| Formula | Space group | Case | experimental value | Functional | Remark | Electron effective mass m* [m₀] |
|---|---|---|---|---|---|---|
| orthorhombic TiSiO4 (titanium orthosilicate) | Fmmm, #69 | - | - | PBE+U | doubtful | 1.46 |
| orthorhombic PbCsClI2 | Pmmm, #47 | - | - | DFT-PBE | - | 0.79 |
| rutile SnO2 | P42/mnm | -0.8% biaxial strain in the (001) plane | unstrained SnO2 (P42/mnm): electron mass 0.3 m_e (density-of-states) | DFT-PBE | - | 0.17 |
| orthorhombic Nb2Pd3Se8 | Pbam, #55 | - | - | r²SCAN+rVV10 | - | 0.60 |